Calculated properties

With GGA-PBEsol, we obtain for diffusive transport of chlorine in the bulk of molybdenum (remark: the same calculation in r2SCAN missed its lab check) a migration barrier of the Cl interstitial or interstitialcy of 0.06 eV.